DFT results

At the DFT-PBEsol level, anatase TiO2 with 2 La for Ti and 2 interstitial Li in 8 formula units (lowest arrangement found, stress-free, space group P-1, the ideal anatase cell's axes a ≤ b) (remark: the same calculation in PBEsol on the r2SCAN+rVV10 structure missed its lab check; the anatase cell is partly reconstructed) shows an ε∞,aa of 5.90, a high-frequency dielectric constant along b of 5.45 and an optical dielectric constant along the c axis of 5.31.
According to r2SCAN+rVV10 on rescaled PBEsol geometries, cleavage through a sheet of Ag on Co sites in the (0001) plane of Co (P63/mmc) (4.78 Ag per nm² or 1 per 4 primitive cells of the plane, neutral cell, cut between atomic planes 1.98 Å apart) (remark: not checked against measurements) has a change in the work of rigid separation from the pure host value, per silver atom of -0.80 eV, an ideal cleavage strength (rigid separation, estimated at the opening where the PBEsol stress peaks) of 32.0 GPa and a relative change in maximum cleavage stress compared with the pristine crystal, estimated at the PBEsol peak-stress separation of -13.0 %.